We ran transition-state theory on optB88-vdW//r2SCAN+rVV10 on the reaction [C6H5S]* + HfCl4 → Cl* + [C6H5S]HfCl3 at a full inhibitor layer of benzenethiol (bound by PhSH → C6H5S* + ½ H2; 5.4 per nm²) on clean Cu(111) surface (1.48 nm² cell, gas at 10 Pa) (remark: not checked against measurements; with estimated vibrations) and found that its log10 of the rate constant of desorption of the gaseous product in s⁻¹ (250 °C) is 11.5.
We ran transition-state theory on r2SCAN+rVV10 on the reaction O-H* + MoO2Cl2 → O-MoO2Cl* + HCl at a full inhibitor layer of benzotriazole (bound by benzotriazole + OH* → C6H4N3* + H2O; 2.1 per nm²), less one molecule per cell, on amorphous SiO2 with 4.1 OH per nm² (1.45 nm² cell, gas at 10 Pa) (remark: not checked against measurements; one patch of a glass that a learned potential made; the reference layer relaxed to a lower form; the slab has a lower form; with estimated vibrations) and found that its log10 of the rate constant of desorption of the gaseous product in s⁻¹ (400 °C) is 12.8 and its log10 of the reaction probability per collision (400 °C) is -6.0.
When the reaction C4H9S* + H2 → BuSH + H* at a full inhibitor layer of butanethiol (bound by BuSH + OH* → C4H9S* + H2O; 2.7 per nm²) on amorphous TiO$_2$ surface bearing 4.1 OH groups per nm² (1.46 nm² cell, gas at 10 Pa) is calculated with transition-state theory on r2SCAN+rVV10 (remark: this method missed its lab check on layers' densities and losses; one patch of a glass that a learned potential made), the log10 of the rate constant of desorption of the gaseous product in s⁻¹ (250 °C) is 8.8 and the log10 of the reaction probability per collision (250 °C) is -14.3.
We ran transition-state theory on optB88-vdW//r2SCAN+rVV10 on the reaction O-H* + SiMe3(NMe2) → O-SiMe3* + HNMe2 (SiMe3(NMe2) = (dimethylamino)trimethylsilane) on Si0.5Ge0.5(100), with OH on each dimer's Si and H on its Ge, on alternate sides of the row (1.22 nm² cell, gas at 10 Pa) (remark: not checked against measurements; one random arrangement of the alloy) and found that its log10 of the rate constant of desorption of the gaseous product in s⁻¹ (250 °C) is 12.9.
When the reaction [C4H9S]* + SiH2I2 → I* + [C4H9S]SiH2I at a full inhibitor layer of butanethiol (bound by BuSH → C4H9S* + ½ H2; 5.6 per nm²) on clean TiN(100) (1.78 nm² cell, gas at 10 Pa) is calculated with transition-state theory on optB88-vdW//r2SCAN+rVV10 (remark: not checked against measurements; other bonds change too; the reference layer relaxed to a lower form; with estimated vibrations), the log10 of the rate constant of desorption of the gaseous product in s⁻¹ (400 °C) is 13.0.
We ran transition-state theory on r2SCAN+rVV10 on the reaction C4H9S* + H2 → BuSH + H* at a full inhibitor layer of butanethiol (bound by BuSH + OH* → C4H9S* + H2O; 3.1 per nm²) on amorphous Ta$_2$O$_5$ surface bearing 4.7 OH groups per nm² (1.27 nm² cell, gas at 10 Pa) (remark: this method missed its lab check on layers' densities and losses; one patch of a glass that a learned potential made; the slab has a lower form) and found that its log10 of the rate constant of desorption of the gaseous product in s⁻¹ (250 °C) is 11.0 and its log10 of the reaction probability per collision (250 °C) is -13.8.
When the reaction Mo(CO)6 → Mo(CO)5* + CO on w-CoO(0001) with a bridging OH density of 5.7 × 10¹⁴ cm⁻² (Co native oxide model) (1.40 nm² cell, gas at 10 Pa) is calculated with transition-state theory on rev-vdW-DF2//r2SCAN+rVV10 (remark: not checked against measurements; this method nearly closes the oxide's gap), the log10 of the rate constant of desorption of the gaseous product in s⁻¹ (250 °C) is 11.5.
When the reaction Ge-H* + SiH4 → Ge-SiH3* + H2 on H-capped germanium (100)-(2×1) surface, one H on each atom of the dimers (1.28 nm² cell, gas at 10 Pa) is calculated with transition-state theory on ωB97M-V//r2SCAN+rVV10 (remark: not checked against measurements; other bonds change too), the log10 of the rate constant of desorption of the gaseous product in s⁻¹ (250 °C) is 12.1.